Calculated properties

With B2GP-PLYP-D3(BJ)//ωB97X-D3(BJ), we obtain for the gas-phase dissociative electron attachment e⁻ + ClO2F → ClOF + O⁻ (remark: not checked against measurements) a thermochemical threshold energy at 0 K of 1.58 eV.

With r²SCAN-D4//ωB97X-D3(BJ), we obtain for the GeH + Cl⁻ channel of DEA to gaseous GeHCl (remark: not checked against measurements) a thermochemical threshold energy at 0 K of 0.50 eV.

With ωB97M-V//ωB97X-D3(BJ), we obtain for the neutral Cl-loss channel leading to rearranged SnCl2(OAc)⁻ in gas-phase DEA to SnCl3(OAc) (remark: not checked against measurements) a thermochemical threshold energy at 0 K of -0.28 eV.

Calculations on the gas-phase electron-impact dissociative ionization Rh(CO)(NH3) + e⁻ → CO⁺ + Rh(NH3) + 2e⁻ with B2GP-PLYP-D3(BJ)//ωB97X-D3(BJ) (remark: not checked against measurements) yield a thermochemical threshold energy at 0 K of 16.92 eV.